Computed values

## FeO6Ta2(010) surface [C2/m], 7.5 Å film
SOGGA results
magnetic moment: 0.44 μB per atom

## Cu2DySi2 [I4/mmm]
SOGGA results
magnetic moment: 0.94 μB per atom

## B2FeMn(010) surface [Amm2], 4.3 Å film
HISS results
magnetic moment: 1.53 μB per atom

## ClEuF(100) surface [P4/nmm], 10.1 Å film
HSEsol results
magnetic moment: 2.33 μB per atom